First-principles data

Within DFT-PBEsol, NaLiB2O4 in Pc, no. 7 (remark: doubtful: the cell and its end members may not have kept one structure) is found to have a ΔE_mix vs. P21/c LiBO2 and P21/c NaBO2 of 26.34 meV atom⁻¹.